Simulation summary

1. N-on-O substitutional defect near the amorphous HfO2/amorphous InGaZn4O7 heterointerface, 6.7 angstroms inside the InGaZn4O7 (amorphous) from interface 1: r2SCAN meta-GGA (remark: one site in one model; one charge is only metastable; the glass itself may hold the carrier; includes a wider rearrangement of the stack; an unsure charge correction; its depth differs with its charge; the same calculation in HSE06 missed its lab check) (+4/+3) charge transition level above the a-InGaZn4O7 VBM 1.98 eV
2. nitrogen on the oxygen site with added hydrogen near the interface of a-Al2O3 on a-InGaZn4O7, 0.3 angstroms inside the Al2O3 (amorphous) from interface 1: TASK (remark: one site in one model; one charge is only metastable; the same calculation in HSE06 missed its lab check) (0/-1) charge transition level above the a-InGaZn4O7 VBM 4.89 eV, (0/-2) charge transition level above the a-InGaZn4O7 VBM 3.09 eV